crystal  symmetry  system  functional  result  experiment
ordered Ba₀.₁₂₅Ca₀.₈₇₅Sn₂O₅  Fmm2  -  HSE06  calculated E_gap with SO coupling 2.87 eV; crystal density 5.33 g/cm^3; E_hull (compound itself excluded from the hull) 111 meV/atom  -
Sb₃Te₂  P3̄m1  (0001)-oriented surface, slab: large  r2SCAN  r²SCAN adsorption energy of H 0.93 eV; ΔE_ads(OOH) at the r²SCAN level 4.381 eV; ΔE(H*) − ΔE(OOH*) computed with r2SCAN -3.45 eV  -
digallium trisulfide  P3̄m1  -  r2SCAN+rVV10  E_form -0.67 eV per atom  Ga2S3 (Cc): formation enthalpy = -122.8 kcal/mol (298 K)
ordered Mg₀.₂Cd₀.₈Te  P3m1  (101̄0)-oriented surface  r2SCAN+rVV10  specific surface energy 0.35 J/m²  -